Simulation summary

Formula  Space group  Theory  Remark  Formation enthalpy [eV atom⁻¹]
CsHf2P2  I4/mmm  MS2  doubtful: it includes the strain energy of another functional's geometry  -0.73
KLiAu2S2  Amm2  r²SCAN+D3(BJ)-ATM  -  -0.78
MgS3Se2Zn4  R3m  PET-MAD-S 1.6+D3(BJ) (machine-learned potential)  -  -1.09
Li2O6PTa  R3  TPSS  doubtful: it includes the strain energy of another functional's geometry  -2.34